compound; symmetry; case; theory; result; expt.
NbFeSe₄; Cm; biaxial ε∥ = +0.5%, (100) plane; PBE+D3(BJ); "a 12.61 Å; b lattice parameter 3.393 Å; c-axis lattice parameter 5.599 Å; mass density 6.514 g/cm3; mean distance to the closest neighbouring atom 2.441 Å; smallest first-neighbour distance of iron 2.412 Å"; -
Rb4Au7Sn2; R-3m; -0.75% uniaxial strain along [0001]; r2SCAN meta-GGA; "a 6.878 Å; c-axis lattice parameter 28.98 Å; mass density 8.217 g/cm3; mean distance to the closest neighbouring atom 2.934 Å; smallest first-neighbour distance of rubidium 3.585 Å; longest Rb–X distance (X = first-shell neighbor) 4.479 Å"; unstrained Rb4Au7Sn2 (R-3m): a = 6.801, c = 29.09 Å (single crystal, single-crystal X-ray diffraction)